compound, symmetry, functional, remark, ΔHf [eV per atom]
ZrSi5C4Ge2, "P3m1, trigonal", PBEsol, -, 0.14
NdCuP2, "I-4m2, tetragonal", PET-OMat-S (machine-learned potential), -, -0.83
Ta2V4C3N3, "P3m1, trigonal", MACE-MPA-0 (machine-learned potential), -, -0.72
ZnNi2In, P4/mmm, LDA, -, -0.19
ordered Si0.75Ge0.25SSe, "P1, triclinic", SCAN, doubtful: it includes the strain energy of another functional's geometry, -0.55
ZnIn4As4S, "R3m, rhombohedral", GAM, -, -0.18
Ti6PdSn, "Pm-3, cubic", r2SCAN, -, -0.33
In3TePS, "P3m1, trigonal", r2SCAN, -, -0.36
HgZn2Se3, "C2, monoclinic", PET-OMat-S (machine-learned potential), -, -0.41
GaAl3N3P, "Amm2, orthorhombic", PBEsol, -, -0.84
ScRuRh2B, "P4/mmm, tetragonal", LDA+SOC, doubtful: it includes the strain energy of another functional's geometry, -0.58
CaPbC4N4S4, C2, vdW-DF-cx, doubtful: it includes the strain energy of another functional's geometry, -0.22